| Crystal | Space group | Theory | E$_f$ [eV atom⁻¹] |
|---|---|---|---|
| eta-carbide-type Zr$_4$Pd$_2$O | - | r²SCAN | -1.25 |
| C16H13IOSe | P-1 | r2SCAN+rVV10 | 0.01 |
| C3 Hf8 N3 Zn2 | P$\bar{3}$m1, No. 164 | r²SCAN | -1.16 |
| Ba3SrZn2 | P4/mmm | r²SCAN | -0.12 |
| Mg$_8$IrCu$_2$ intermetallic | C2/m, No. 12 | r²SCAN | -0.12 |
| calcium copper silver arsenide (Ca$_2$Cu$_3$AgAs$_4$) | P$\bar{4}$m2, No. 115 | r²SCAN | -0.54 |
| Sr$_4$Zn$_3$ intermetallic | R$\bar{3}$m, No. 166 | r²SCAN | -0.11 |
| Zr$_3$RhAu$_2$Al$_3$ intermetallic | P$\bar{6}$2m, No. 189 | r²SCAN | -0.83 |
| lithium palladium bromide (Li$_2$PdBr$_5$) | Cmcm, No. 63 | r2SCAN+rVV10 | -1.01 |
| AmPd$_2$Au$_3$ intermetallic | P6/mmm, No. 191 | r²SCAN | -0.50 |
| AgGa$_5$Sn intermetallic | P4/mmm, No. 123 | r²SCAN | 0.14 |
| V$_4$MnRu$_3$ intermetallic | P4/mmm, No. 123 | r²SCAN | -0.29 |